Simulation summary

a-InGaZnO4 obtained at a quenching rate of 270 K ps⁻¹, In atom (bonded to 6 O; 2.49 Å from the defect) at interstitial H (charge +1; as a hydroxyl; nearest metals In at 2.5 Å, Zn at 2.5 Å, Zn at 2.7 Å, Zn at 2.7 Å and In at 2.7 Å); r2SCAN (remark: not checked against measurements; a learned potential made the glass; without the cell's charged background, about 0.2 eV higher per unit of positive charge; with the core hole its sign may differ); In 1s XPS binding energy shift (initial-state approximation) referenced to the mean of all In sites in the defect-free film: 0.20 eV; initial-state In 1s core-level binding energy shift relative to the same atom in the defect-free structure: 0.13 eV